{"compound": "PuSbOS2", "space_group": "P21/m", "method": "r2SCAN+rVV10", "distance between the nearest plutonium and oxygen atoms [angstrom]": 2.30, "distance between the nearest antimony and sulfur atoms [angstrom]": 2.43}
{"compound": "Ta₂RaO₆", "space_group": "Pbam", "method": "DFT-r2SCAN", "average QTAIM charge of Ra [e]": 1.70, "average QTAIM charge of Ta [e]": 3.02, "average QTAIM charge of O [e]": -1.29}
{"compound": "Ga₇NiBa₂", "space_group": "P4̄m2", "method": "DFT-r2SCAN", "N(E_F) [per eV per atom]": 0.50}
{"compound": "AlPt₁₂Fe₃", "space_group": "P4/mmm", "method": "DFT-r2SCAN", "magnitude of the Fe spin magnetic moment with spin-orbit coupling [μ_B]": 3.60}
{"compound": "Pt₃TiY₂Si₄", "space_group": "P4̄m2", "method": "DFT-r2SCAN", "average QTAIM charge of Y [e]": 1.79, "average QTAIM charge of Ti [e]": 1.31, "average QTAIM charge of Pt [e]": -2.16, "average QTAIM charge of Si [e]": 0.40}
{"compound": "Zn₂Cu₂Sc", "space_group": "P2₁/m", "method": "DFT-r2SCAN", "width of the photon-energy range with hyperbolic dispersion [eV]": 0.00, "⟨ε_2^inter⟩ (800–2500 nm)": 35}
{"compound": "Ta2IrB2", "space_group": "Immm", "method": "DFT-r2SCAN", "absolute value of the nuclear quadrupole coupling constant of boron [MHz]": 0.336, "maximum boron nuclear quadrupole resonance (NQR) frequency [MHz]": 0.170}
{"compound": "LiYbSe2", "space_group": "P63/mmc", "method": "DFT-HSE06", "computed minimum vertical gap between the valence and conduction bands [eV]": 1.36}
{"compound": "AgRu₃Sc₄", "space_group": "P4/mmm", "method": "DFT-r2SCAN", "width of the photon-energy range with hyperbolic dispersion [eV]": 0.00, "⟨ε_2^inter⟩ (800–2500 nm)": 33}
{"compound": "C₆H₃KN₂O₄", "space_group": "Cc", "method": "r2SCAN+rVV10", "slope of E_g versus pressure [meV/GPa]": -69.4, "computed ∂E_g/∂(ln V) [eV]": 1.46, "computed direct-gap volume deformation potential a_V [eV]": 1.42, "bulk modulus [GPa]": 21.0}
{"compound": "In2HfF6", "space_group": "P-3m1", "method": "r2SCAN+rVV10", "mean atomic volume [A^3/atom]": 17.3}
{"compound": "GaScSi", "space_group": "C2/m", "method": "DFT-r2SCAN", "C11 [GPa]": 191, "C12 [GPa]": 59.7, "C13 [GPa]": 34.4, "C22 [GPa]": 176, "C23 [GPa]": 77.3, "C33 [GPa]": 172}
{"compound": "ReNa₂F₆", "space_group": "P4₂/mnm", "method": "r2SCAN shifted to the HSE06 gap", "n_o(589 nm)": 1.47, "real part of the refractive index for E ∥ c at 589 nm": 1.49}
{"compound": "RuCo₂Sc₈", "space_group": "C2/m", "method": "DFT-r2SCAN", "net magnetization [μB per atom]": 0.00}
{"compound": "Mn₃LiBr₈", "space_group": "R3̄m", "method": "r2SCAN+U+rVV10", "plasma frequency ω_p [eV]": 0.97, "root-mean-square Fermi velocity [×10⁵ m/s]": 1.08, "interconnect figure of merit ρλ [×10⁻¹⁶ Ω m²]": 61.3, "min. plasma freq. [eV]": 0.86, "highest plasma frequency ω_p in any direction [eV]": 1.02, "product of resistivity and electron mean free path along the most favourable axis [×10⁻¹⁶ Ω m²]": 56.1}
{"compound": "UNiSrSe₃", "space_group": "Cmcm", "method": "DFT-r2SCAN", "depth of the other spin channel's band edge below the valence band maximum [eV]": 0.31, "E_CBM(opposite spin) − E_CBM [eV]": 0.48}
{"compound": "AlAu₃Cu", "space_group": "C2/m", "method": "DFT-r2SCAN", "interband contribution to ε_2 at 0.5 eV": 84, "interband contribution to ε_2 at 0.75 eV": 53, "interband contribution to ε_2 at 1 eV": 29, "interband contribution to ε_2 at 1.25 eV": 20, "interband contribution to ε_2 at 1.5 eV": 13, "interband contribution to ε_2 at 2 eV": 8.7}
{"compound": "Ti₂SrO₅", "space_group": "Cmcm", "method": "r2SCAN shifted to the HSE06 gap", "refractive index n (λ → ∞)": 2.18, "ε_∞": 4.75, "refractive index at a wavelength of 589 nm": 2.25, "long-wavelength birefringence": 0.055, "birefringence at 589 nm": 0.063, "Abbe number V_d": 21}
{"compound": "Sc3PdGaAl2Ge2", "space_group": "Amm2", "method": "DFT-r2SCAN", "N_4p(E_F) of Ge in states/(eV·Ge atom)": 0.14}
{"compound": "CaB₆O₁₀", "space_group": "P2₁/c", "method": "DFT-r2SCAN", "incompressibility [GPa]": 70}
{"compound": "Ir₂BaGeP", "space_group": "I4mm", "method": "DFT-r2SCAN", "reflectance trough wavelength [nm]": 470, "reflectance R(λ_dip) [%]": 34}
{"compound": "Mn₃LuBa₄O₁₂", "space_group": "R3̄m", "method": "r2SCAN+U", "plasma frequency ω_p [eV]": 0.72, "root-mean-square Fermi velocity [×10⁵ m/s]": 0.71, "interconnect figure of merit ρλ [×10⁻¹⁶ Ω m²]": 73.8, "min. plasma freq. [eV]": 0.40, "highest plasma frequency ω_p in any direction [eV]": 0.83, "product of resistivity and electron mean free path along the most favourable axis [×10⁻¹⁶ Ω m²]": 55.9}
{"compound": "RhMgSc", "space_group": "Pnma", "method": "DFT-r2SCAN", "scandium 3d occupation number per atom": 1.8, "Sc 3d-band center vs. E_F (occupied states) [eV]": -2.14, "rhodium 4d occupation number per atom": 8.7, "Rh 4d-band center vs. E_F (occupied states) [eV]": -2.53}
{"compound": "Al₇Co₂Fe₂", "space_group": "C2/m", "method": "DFT-r2SCAN", "distance between the nearest iron and aluminum atoms [angstrom]": 2.33, "distance between the nearest cobalt and aluminum atoms [angstrom]": 2.44}
{"compound": "SbAs", "space_group": "R3m", "method": "r2SCAN+rVV10", "real part of the relative permittivity at 633 nm": 3.3, "optical dielectric constant (imaginary part, 633 nm)": 38}
{"compound": "Co₄SmB₄", "space_group": "P4₂/n", "method": "DFT-r2SCAN", "max. spin moment in a sphere (excl. 4f moments) [μ_B]": 0.47}
{"compound": "Sc5Ru4Pb", "space_group": "P4/mmm", "method": "DFT-r2SCAN", "⟨ε_2^inter⟩ (800–2500 nm)": 40}
{"compound": "Pt₂SrGe₂", "space_group": "P4/nmm", "method": "DFT-r2SCAN", "average QTAIM charge of Sr [e]": 1.43, "average QTAIM charge of Pt [e]": -1.04, "average QTAIM charge of Ge [e]": 0.32}
{"compound": "Zn₂IrSr", "space_group": "Cmcm", "method": "DFT-r2SCAN", "CIELAB lightness L*": 80, "CIE 1976 a* coordinate": -2, "CIELAB b*": 3, "CIELAB chroma": 3}
{"compound": "MnNbY₂Si₂", "space_group": "P4̄m2", "method": "DFT-r2SCAN", "yttrium site moment [μ_B]": 0.11, "niobium site moment [μ_B]": -0.42, "manganese site moment [μ_B]": 3.36, "silicon site moment [μ_B]": -0.06}
{"compound": "C₁₂H₁₈IN", "space_group": "P2₁", "method": "r2SCAN+rVV10", "splitting of the top two valence bands [eV]": 0.00}
{"compound": "Sr3Au4As2", "space_group": "C2/m", "method": "r2SCAN+rVV10", "⟨ε_2^inter⟩ (800–2500 nm)": 6.4}